Simulation summary

G0W0+BSE predicts that Sr2SiH8 in C2/m, No. 12 has a refractive index at 589 nm with excitons of 1.942.
TASK predicts that ZnCdGeSe4 in I-4, No. 82 has a calculated band gap of 2.06 eV.
hybrid DFT (HSE06) gives Mn2HfAs2 in I4/mmm, No. 139 (+0.5% biaxial strain in the (110) plane) a density of states within about 0.2 eV of the Fermi level of 0.450 states/eV per atom, an energy relative to the unstrained cell of 0.631 meV/atom and a mean in-plane stress, positive in tension of 1.101 GPa.
vdW-DF-cx+SOC predicts that TiFe5 in F-43m (remark: doubtful) has a density of states within about 0.2 eV of the Fermi level of 0.959 states/eV per atom, a largest spin moment on one atom of 2.864 μB and a largest orbital moment on one atom, in size of 0.067 μB.
rMS-RPBEl gives FeHfBa2O6 in Fm-3m, No. 225 a formation energy of -2.47 eV per atom.
PET-OMat-S (machine-learned potential) gives Ti2SrPbO6 in P4/mmm, No. 123 (at 6 GPa) a volume of 12.0 Å³ per atom.
HSEsol predicts that LaGa in Pm-3m has a volume of 26.0 Å³ per atom.
DFT (r2SCAN) gives SrPbAsSbO6 in F-43m, No. 216 (remark: doubtful) a hole mass (harmonic mean over directions) of 0.601 m_e.
HISS predicts that Zn3MgTe4 in P-43m, No. 215 has a bulk modulus of 48 GPa.
DFT (r2SCAN) gives Al4B3Sb7 in Imm2, No. 44 a longitudinal speed of sound in a polycrystal of 5.176 km/s, a transverse speed of sound in a polycrystal of 3.063 km/s and an elastic Debye temperature of 348.6 K.
WC gives CrTi2Zr2N5 in Cm, No. 8 (spins up-up-down) a calculated band gap of 0.00 eV.
hybrid DFT (HSE06) gives Ag2Ba3P4 in C2/m, No. 12 a volume of 25.2 Å³ per atom.